formula & symmetry & case & functional & remark & result \\
\hline
aqueous conversion of [Sc(H3SiO4)(OH)(H2O)4]⁺ (octahedral, singlet, ligand bound by 1 O, protonated at O ×3) to [Sc(H3SiO4)(OH)(H2O)6]⁺ (dodecahedral, singlet, ligand bound by 1 O, protonated at O ×3) & - & balanced by liquid water; ligand, in any protonation state: silicate & r²SCAN-D4/SMD//B3LYP-D4 with no outer waters & not checked against measurements; a structure keeps a stray imaginary mode & standard Gibbs energy change (ΔG°, 25 °C) 34.1 kJ mol⁻¹ \\
the reaction Ni(EtCp)2(g) + SiH3Cl(g) → NiSi(s) + 2 cyclo[C(CHCH3)CHCHCHCH](g) + 2 H2(g) + HCl(g) & - & - & RPBE//rev-vdW-DF2 & this method missed its lab check, putting depositions too far uphill & reaction energy from total electronic energies 0.81 eV; Δ$_{r}$G at 200 °C, p$_{i}$ = 1 bar for every gas -1.41 eV; Δ$_{r}$G at 300 °C, p$_{i}$ = 1 bar for every gas -1.80 eV; Δ$_{r}$G at 400 °C, p$_{i}$ = 1 bar for every gas -2.20 eV \\
amorphous In-Ga-Zn-O (In:Ga:Zn = 5:1:6) & - & O atom (bonded to 1 In, 1 Ga and 2 Zn; 3.99 Å from the defect) at interstitial H (charge -1; as a hydroxyl; nearest metals Zn at 2.2 Å, Zn at 2.4 Å, In at 2.5 Å, Zn at 2.7 Å and In at 2.7 Å) & HSE06 on r²SCAN geometries & such values missed their lab check; a learned potential made the glass; it may ionize in a larger cell; metals trap two of the electrons, and in HSE06 such forms are almost never as stable as charge +1 & C_Q(¹⁷O) -1.91 MHz \\
Pca2₁ ZrO$_{2}$ with 6.25% Ce on the cation sites & - & (001) film under +3% biaxial strain, one quasirandom Zr$_{30}$Ce$_{2}$O$_{64}$ supercell, lowest of the unconstrained polarization-reversal paths found, 32 f.u. reversed & DFT (LDA) & not checked against measurements; the path passes a structure below both polar states; its saddle is one of uniform reversal & ferroelectric switching energy barrier 11.6 meV per formula unit \\
4H-silicon carbide & No. 186 & S on the C site (S$_\text{C}$), 4H polytype, charge +1, spin 1/2, on the hexagonal site of C, about Cs symmetry, nucleus: Si with 3 C at 1.84 Å and 1 S at 2.31 Å, with the most spin & DD-PBE0 on HSE06 geometries & the isotropic part lacks core polarization & isotropic part of the ²⁹Si hyperfine tensor -47.1 MHz; silicon-29 dipolar hyperfine coupling constant (A∥ − A$_{iso}$)/2 -28.7 MHz \\
gaseous Se(OH)2 & - & name: dihydroxoselenium & G0W0@ωB97X-D3(BJ)//ωB97X-D3(BJ) & - & binding energy of occupied level 1, counted from the highest, with levels of like energy grouped 9.2 eV; binding energy of occupied level 2, counted from the highest, with levels of like energy grouped 12.1 eV; binding energy of occupied level 3, counted from the highest, with levels of like energy grouped 12.2 eV; binding energy of occupied level 4, counted from the highest, with levels of like energy grouped 14.3 eV; binding energy of occupied level 5, counted from the highest, with levels of like energy grouped 14.7 eV; binding energy of occupied level 6, counted from the highest, with levels of like energy grouped 16.2 eV \\
germanium & - & Bi–B complex (Bi$_\text{Ge}$–B$_\text{Ge}$), at the measured lattice, charge 0, atom: Bi with 1 B at 2.41 Å and 3 Ge at 2.70 Å, part of the defect & DFT (r2SCAN) & - & QTAIM atomic charge of Bi in the ground state 0.14 e \\
wurtzite GaN & P63mc & P on N's site next to interstitial N, charge 0, spin 1/2, about Cs symmetry, nucleus: Ga with 3 N at 1.92 to 1.97 Å and 1 P at 2.18 Å, 2.18 Å from the atom with the most spin & PBEsol on HSE06 geometries & the isotropic part lacks core polarization & isotropic hf interaction constant a of ⁶⁹Ga -45.3 MHz; ⁶⁹Ga anisotropic hyperfine parameter b (A∥ = a + 2b) -3.85 MHz \\
amorphous In-Ga-Zn-O (In:Ga:Zn = 2:1:3) & - & O atom (bonded to 1 In and 2 Zn at 1.88 to 2.04 Å), no defects, quench #5 & r²SCAN with semicore states & such values missed their lab check; a learned potential made the glass & C_Q(¹⁷O) 4.79 MHz \\
gaseous Mg(EtCp)F & - & name: (ethylcyclopentadienyl)fluoromagnesium & binary-encounter-Bethe (BEB) theory on Hartree-Fock orbitals with an ωB97M-V threshold & not checked against measurements & electron ionization (EI) cross-section peak energy 78 eV \\
reactant complex of the gas-phase protolysis TaHCp2Cl2 + HCl → TaCp2Cl3 + H2 & - & spin singlet & PBE0-D3(BJ)//ωB97X-D3(BJ) & not checked against measurements & enthalpy change from the free reactants at 298 K -39.5 kJ mol⁻¹ \\
breaking of the Si–O bond (Si(OH)$_{2}$-O in ring Si(OH)$_{2}$O(SiH$_{2}$O)$_{4}$, cluster model of SiO$_{2}$) by H$_{3}$PO$_{4}$ and H$_{3}$O⁺ in aqueous solution & - & associative route in 1 M pre-associated etchant with 3 extra explicit solvent waters & PBE0-D3(BJ)/SMD//B3LYP-D4 & this method missed its lab check & Δ‡G at 25 °C (greatest increase from the reactants or any preceding local minimum) 65.5 kJ mol⁻¹; log10 of the pseudo-first-order Eyring rate constant per bond in s⁻¹ at 25 °C and 1 mol/L preassociated etchant 1.3 \\